Computed values

compound & symmetry & system & functional & remark & formation energy [eV] \\
\hline
Sb2SeTe2 & R3m & neutral Te-on-Sb antisite (next to 6 Te), 35-atom cell, from the pure elements & MACE-MPA-0+D3(BJ) (machine-learned potential) & - & 0.6 \\
Co$_{21}$Mn$_{2}$B$_{6}$ & No. 225 & Mn$_\text{i}^{0}$ center, 29 atoms per supercell, pure elements as reference & DFT-LDA & doubtful: it includes the strain energy of another functional's geometry & 0.7 \\
Al$_{6}$Ni$_{2}$IrRu$_{3}$ & No. 99 & V$_\text{Al}^{0}$ center (next to 6 Al, 2 Ir, 2 Ni and 4 Ru), 24 atoms per supercell, pure elements as reference & DFT (PBEsol) & - & 3.9 \\
SnCdPbTe$_{3}$ & No. 156 & Pb$_\text{i}^{0}$ center, 24 atoms per supercell, pure elements as reference & DFT-LDA & doubtful & 1.5 \\
GaInN$_{2}$ & No. 115 & N$_\text{Ga}^{0}$ center, 32 atoms per supercell, pure elements as reference & DFT-LDA & doubtful: it includes the strain energy of another functional's geometry & 6.4 \\
Zn$_{2}$CdMgO$_{4}$ & No. 156 & H$_\text{i}^{0}$ center, 32 atoms per supercell, pure elements as reference & PET-OMat-S (machine-learned potential) & - & 0.3 \\
Hf$_{2}$Ti$_{3}$C$_{2}$N$_{3}$ & No. 160 & V$_\text{C}^{0}$ center (next to 3 Hf and 3 Ti), 40 atoms per supercell, pure elements as reference & DFT (PBE) & - & 1.4 \\
Al6P2AsSb3 & Pmm2 & neutral Al vacancy (site 6 of 6), 48-atom cell, from the pure elements & DFT (PBEsol) & - & 3.0 \\